Calculated properties

Compound  Symmetry  Case  Method  Substitution energy [eV]
CuGe4Ir3Sr2  C222, orthorhombic  Si-for-Ge substitution (site 1 of 3), 1/12 substitution  r2SCAN  -0.46